Calculated properties

We ran PBEsol on the (111) Sn3Yb surface in Pm-3m (5.3 Å slab) and found that its work function is 3.58 eV.
We ran r2SCAN on the (110) surface of MgAu7Al2 in I4/mmm (8.5 Å film) and found that its work function is 4.61 eV.
When the (110) WAs surface in I41md (4.7 Å slab) is calculated with r2SCAN, the work function is 4.95 eV.
When a sheet of KOsOCl4 in C2/m (1 layer) is calculated with r2SCAN, the work function is 6.95 eV.